low-density amorphous InGaZnO4 (5.53 g/cm³), In atom (bonded to 6 O at 2.08 to 2.56 Å), pristine structure from quench run 5 | HSE06 on r2SCAN geometries (remark: such values missed their lab check, which had only other elements; a learned potential made the glass) | quadrupole coupling C_Q of ¹¹⁵In: -307 MHz
amorphous In-Ga-Zn-O (In:Ga:Zn = 3:1:1), In atom (bonded to 5 O at 2.12 to 2.17 Å), pristine structure from quench run 1 | HSE06 on r2SCAN geometries (remark: such values missed their lab check, which had only other elements; a learned potential made the glass; the sign means little, as η is near 1) | quadrupole coupling C_Q of ¹¹⁵In: -155 MHz
amorphous In-Ga-Zn-O (In:Ga:Zn = 2:1:3), In atom (bonded to 6 O; 2.73 Å from the defect) at interstitial H (charge -1; as a hydroxyl; nearest metals Zn at 2.3 Å, Zn at 2.4 Å, Zn at 2.5 Å, In at 2.5 Å and Zn at 2.7 Å) | LAK on r2SCAN geometries (remark: such values missed their lab check, which had only other elements; a learned potential made the glass; it may ionize in a larger cell; metals trap two of the electrons, and in HSE06 such forms are almost never as stable as charge +1; includes a lasting rearrangement of the glass) | quadrupole coupling C_Q of ¹¹⁵In: -124 MHz
amorphous In-Ga-Zn-O (In:Ga:Zn = 2:3:1), In atom (bonded to 6 O at 2.12 to 2.43 Å), pristine structure from quench run 1 | LAK on r2SCAN geometries (remark: such values missed their lab check, which had only other elements; a learned potential made the glass) | quadrupole coupling C_Q of ¹¹⁵In: 105 MHz
amorphous In-Ga oxide (In:Ga = 1:1), In atom (bonded to 6 O; 2.46 Å from the defect) at an O vacancy (charge 0; the missing O was bonded to 1 In and 2 Ga; nearest metals Ga at 1.7 Å, Ga at 1.7 Å, In at 2.5 Å, In at 2.9 Å and Ga at 3.2 Å) | HSE06 on r2SCAN geometries (remark: such values missed their lab check, which had only other elements; a learned potential made the glass) | quadrupole coupling C_Q of ¹¹⁵In: -323 MHz
amorphous In-Ga-Zn-O (In:Ga:Zn = 2:1:1), In atom (bonded to 6 O; 3.24 Å from the defect) at interstitial H (charge +1; as a hydroxyl; nearest metals Zn at 2.5 Å, In at 2.5 Å, In at 2.6 Å, Ga at 2.7 Å and In at 3.1 Å) | HSE06 on r2SCAN geometries (remark: such values missed their lab check, which had only other elements; a learned potential made the glass; the sign means little, as η is near 1) | quadrupole coupling C_Q of ¹¹⁵In: 111 MHz
amorphous In-Ga-Zn-O (In:Ga:Zn = 2:1:2), In atom (bonded to 6 O at 2.08 to 2.34 Å), pristine structure from quench run 2 | HSE06 on r2SCAN geometries (remark: such values missed their lab check, which had only other elements; a learned potential made the glass) | quadrupole coupling C_Q of ¹¹⁵In: 214 MHz
amorphous In-Ga-Zn-O (In:Ga:Zn = 10:1:1), In atom (bonded to 5 O; 2.91 Å from the defect) at interstitial H (charge +1; as a hydroxyl; nearest metals Zn at 2.2 Å, In at 2.5 Å, In at 2.6 Å, In at 2.7 Å and In at 2.9 Å) | r2SCAN meta-GGA (remark: such values missed their lab check, which had only other elements; a learned potential made the glass) | quadrupole coupling C_Q of ¹¹⁵In: 199 MHz | field-gradient asymmetry η: 0.38